Computed values

Formula & Space group & Case & Method & Remark & Result & experiment \\
\hline
CdSnGe2O6 & C2/c & (001) surface, 5.3 Å film & HISS & doubtful: it includes the strain energy of another functional's geometry & specific surface energy 0.39 J/m^2 & - \\
InGa$_{4}$ScN$_{6}$ & Pmm2 & - & MACE-MPA-0 (machine-learned potential) & - & aggregate shear-wave velocity V$_{S}$ 3.487 km/s; Debye temperature (elastic) 495.5 K & - \\
La$_{2}$Cu$_{2}$AsP & C2/m & - & BLYP & - & theoretical band gap E$_{g}$ 0.00 eV & - \\
Sc$_{4}$C$_{2}$SbTe(11$\bar{2}$0) & P$\bar{6}$m2 & 3.4 Å film & r²SCAN+SOC & doubtful: it includes the strain energy of another functional's geometry & specific surface energy 0.87 J/m^2 & - \\
Ti$_{3}$NiS$_{6}$(11$\bar{2}$0) & R$\bar{3}$ & 8.6 Å film & r²SCAN+rVV10 & - & vacuum work function 5.50 eV & - \\
Au2Rh2Ge2Se5S3 & Cm & - & DFT (r2SCAN) & - & harmonic mean of the directional hole effective masses 0.451 m0; ΔH$_{mix}$ relative to AuRhGeS$_{4}$ (Imma) and AuRhGeSe$_{4}$ (Imma) 5.914 meV atom⁻¹ & - \\
KH$_{2}$CoPO$_{5}$ & Pmn2$_{1}$ & germanium replacing phosphorus, 1 in 4 & r²SCAN+rVV10 & - & net spin magnetic moment per cell 13 Bohr magnetons; largest on-site spin moment 2.772 Bohr magnetons & - \\
HfTiSi4 & F222 & - & PET-OMAD-S (machine-learned potential) & - & Voigt–Reuss–Hill shear modulus 90.99 GPa; Hill-averaged Young's modulus 222.5 GPa; Hill-averaged Poisson ratio 0.223; longitudinal wave velocity of the polycrystalline aggregate 6.364 km/s; aggregate shear-wave velocity V$_{S}$ 3.801 km/s; Debye temperature (elastic) 509.1 K & - \\
Sr2CaZn9 & C2/m & (100) surface, 4.5 Å film & DFT (r2SCAN) & - & vacuum work function 2.93 eV & - \\
ScAg$_{3}$Zn$_{2}$(10$\bar{1}$0) & P6$_{3}$/mmc & 11.6 Å film & optPBE-vdW & - & mean density of states in a window of roughly ±0.2 eV centred on E$_{F}$ 0.506 states/eV per atom & - \\
Hf5Fe4Cu & P4/mmm & (101) surface, 9.1 Å film & DFT (r2SCAN) & - & average nearest-neighbor distance ⟨d$_{NN}$⟩ 2.578 Å; slab thickness between the outermost nuclei 8.130 Å; shortest nearest-neighbor distance 2.447 Å & - \\
Sr$_{4}$RhAg$_{2}$ & C2/m & - & DFT (PBEsol) & - & K$_{0}$ 28 GPa & - \\
Ca$_{3}$CuN$_{2}$O & P4/mmm & - & DFT (PBEsol) & - & mean density of states in a window of roughly ±0.4 eV centred on E$_{F}$ 0.442 states/eV per atom & - \\
Sc5Pt4Ga & P4/mmm & neutral Sc-on-Pt antisite (site 2 of 2), 40-atom cell & DFT (r2SCAN) & - & mean density of states in a window of roughly ±0.4 eV centred on E$_{F}$ 0.588 states/eV per atom & - \\
Mg$_{4}$Cu$_{2}$Zn(0001) & R$\bar{3}$m & 21.1 Å film & DFT (PBEsol) & - & mean density of states in a window of roughly ±0.2 eV centred on E$_{F}$ 0.355 states/eV per atom & - \\
Sc$_{3}$P & Pnma & hafnium replacing scandium (3-fold site), 1 in 24 & DFT (r2SCAN) & - & mean density of states in a window of roughly ±0.4 eV centred on E$_{F}$ 0.886 states/eV per atom & - \\
PtNi3Si4 & P21/m & (010) surface, 6.8 Å film & DFT (PBEsol) & - & mean density of states in a window of roughly ±0.2 eV centred on E$_{F}$ 0.443 states/eV per atom & - \\
MnCo & P$\bar{3}$m1 & - & DFT (r2SCAN) & - & ΔE$_{f}$ 0.42 eV/atom & - \\
SrPtAl$_{6}$ & P4/mmm & - & DFT (LDA) & - & volume per atom 19.3 Å3/atom & - \\
LaAg$_{2}$Al$_{2}$(100) & P4/nmm & 11.0 Å film & r²SCAN+D3(BJ)-ATM & - & specific surface energy 1.35 J/m^2 & - \\
Fe$_{4}$Al$_{3}$B$_{2}$ & P4/mmm & zinc replacing aluminum (next to 2 Al, 4 B and 8 Fe), 1 in 12 & hybrid DFT (HSE06) & doubtful: it includes the strain energy of another functional's geometry & substitutional energy 2.13 eV & - \\
Nb$_{2}$RhS$_{6}$ & C2/m & two-dimensional structure, 1 layer & r²SCAN+D3(BJ) & - & mean density of states in a window of roughly ±0.2 eV centred on E$_{F}$ 0.229 states/eV per atom & - \\
In$_{7}$AlAs$_{5}$Sb$_{3}$ & Pm & germanium replacing antimony (site 1 of 3), 1 in 6 & hybrid DFT (HSE06) & - & substitutional energy 1.32 eV & - \\
CsIBr$_{2}$(10$\bar{1}$0) & R$\bar{3}$m & 14.8 Å film & r²SCAN+D4+SOC & - & CBM depth below vacuum 3.84 eV & - \\
Ti2Ni2Zn3 & R-3m & Pt substituting for Ni, 1 in 8 & hybrid DFT (HSE06) & - & mean density of states in a window of roughly ±0.4 eV centred on E$_{F}$ 0.354 states/eV per atom & - \\
Li$_{2}$CaBr$_{4}$ & C2/m & sulfur replacing bromine (3-fold site), 1 in 20 & r²SCAN0 & - & theoretical HOMO-LUMO energy gap ΔE$_{HL}$ 3.688 eV; net spin magnetic moment per cell 1 Bohr magnetons; largest on-site spin moment 0.535 Bohr magnetons & - \\
NiCu$_{2}$Al & I$\bar{4}$m2 & neutral copper monovacancy (site 1 of 2), 32-atom cell, from the pure elements & DFT (r2SCAN) & - & E$_{form}$ 1.19 eV & - \\
chalcopyrite CuAlSe2 & I-42d & Ni substituting for Cu, 1 in 16 & hybrid DFT (HSE06) & - & substitutional energy -0.06 eV & - \\
MnRhNiGa & F$\bar{4}$3m & neutral gallium antisite on the nickel site, 32-atom cell & DFT (PBEsol) & - & mean density of states in a window of roughly ±0.4 eV centred on E$_{F}$ 0.590 states/eV per atom; spin polarisation near the Fermi level -12.52 %; net spin magnetic moment per cell 34.36 Bohr magnetons; largest on-site spin moment 3.465 Bohr magnetons & - \\
MnAg3Se4 & I-42m & (100) surface, 8.8 Å film & DFT (PBEsol) & - & vacuum work function 5.24 eV & - \\
wurtzite-stannite Cu$_{2}$ZnSiS$_{4}$ & - & iodine replacing sulfur (site 1 of 3), 3.12% I & DD-r²SCANH & doubtful & theoretical maximum bandgap in the neighbourhood of the Fermi energy 1.371 eV & undoped Cu2ZnSiS4 (orthorhombic, wurtzite-derived, Pmn21): band gap 3.04 eV \\
TiGeO4 & I-4m2 & (100) surface, 5.6 Å film & hybrid DFT (HSE06) & - & ionization potential 7.79 eV & - \\